Calculated properties

With PBEsol, we obtain for Hf randomly substituted for W in W in Im3̄m (N_defects/N_sites = 12.0/100) a minimum interatomic distance r_min for Hf-Hf pairs of 2.79 Å, a closest Hf···W contact of 2.72 Å and a minimum interatomic distance r_min for W-W pairs of 2.63 Å.